zinc-blende boron nitride, vacancy–oxygen complex (V_B–O_N), charge 0, spin 1, about C3v symmetry, nucleus: B with 4 N at 1.51 to 1.58 Å, 1.51 Å from the atom with the most spin, mean of 3 alike; r2SCAN on HSE06 geometries (remark: in a test radical the isotropic part was over 25% off the all-electron value); isotropic component of the boron-11 hyperfine interaction -9.63 MHz; axial part b of the boron-11 hyperfine tensor (where A∥ = a + 2b) 1.08 MHz